Calculated properties

When a 2D form of As1 Mn2 P1 S6 (biaxially strained in plane by +6%) is calculated with DFT (PBEsol) (remark: doubtful: the run may have ended in a false, metastable or unconverged electronic or spin state), the maximum local spin moment is 3.581 μ_B, the energy relative to the unstrained structure is 68.95 meV atom⁻¹ and the average in-plane stress (tensile positive) is 2.520 N/m.
We ran DFT (PBEsol) on fluorite-type NiSi$_{2}$ (-4.5% strain applied along the [001] axis) and found that its calculated density is 4.910 g/cm³, its mean NN distance is 2.330 Å, its distance from silicon to the closest atom in its first coordination shell is 2.330 Å, its d$_{max}$ from Si to its first coordination shell is 2.330 Å and its mean transverse normal strain is 1.932 %. As measured, unstrained NiSi2 (cubic, Fm-3m) has a density of 4.83 g/cm³ (298 K).